We ran r2SCAN+rVV10 on a neutral S atom on Si's site in H-covered Si(001)-2×1, strained by −3.0% in its plane (2.22 nm² cell) (remark: this method missed its lab check; a carrier lies partly on the slab's underside; includes a rearrangement of the surface) and found that its segregation energy from the ninth atomic layer to the top atomic layer (negative if favourable) is -0.57 eV, its layer-9-to-layer-2 segregation energy, negative for favourable segregation is -0.38 eV and its segregation energy, ninth to third atomic layer beneath a dimer row, negative values favorable is -0.52 eV.
We ran harmonic transition-state theory on optB88-vdW//rev-vdW-DF2 on the reaction TaBr* → Ta* + Br* on Si-terminated TaSi2(10-12) precovered with 3.9 Cl per nm² (1.53 nm² cell) (remark: the same calculation in rev-vdW-DF2 missed its lab check on clean surfaces' barriers; an adsorbed state may be short-lived; only an estimate, as no saddle converged) and found that its log10(k_rev/s⁻¹) at 300 °C, per site at unit coverages is 7.5.